Formula; Symmetry; System; Method; Conduction band minimum below the vacuum level [eV]; experiment
CuPt-ordered InGaSb2; -; (11-20) face, 8.9 Å thick; r2SCAN+D4; 3.89; -
Bi2OS2; P4/nmm; two-dimensional (2D) nanosheet, 1-layer; optB88-vdW; 4.29; -
GeCrTe3; -; two-dimensional (2D) nanosheet; LDA; 4.90; -
CSi3; P3m1; (11-20) face, 6.7 Å thick; PBEsol; 4.60; -
ZrGeTe4; Cmc2_1; (110) face, 3.9 Å thick; PBE0@PBE; 3.01; -
HfZrSn2S8; Pm; two-dimensional (2D) nanosheet, 1-layer; MS2; 5.23; -
orthorhombic tridymite (SiO2); C222_1; (110) face, 13.2 Å thick; HSE06; 4.41; SiO2 (amorphous): electron affinity = 0.9 eV (300 K, approximate)
HgZnTe2; R3m; (11-20) face, 4.4 Å thick; PBEsol; 3.51; -